Calculated properties

| Formula | Symmetry | Case | Method | Result |
|---|---|---|---|---|
| alpha-CdSO4 | - | -4.5% uniaxial strain along [001], other dimensions held | PBE | average distance from each atom to its closest neighbor 1.615 angstrom; minimum distance from O to its nearest neighbors 1.482 angstrom; maximum first-shell bond length around oxygen 1.499 angstrom |
| SnSiC2 | P-4m2 | +3% biaxial strain in the (110) plane | PBEsol | total energy per atom referenced to zero strain 20.37 meV/atom; direction-averaged in-plane stress σip (positive for tension) 8.206 GPa |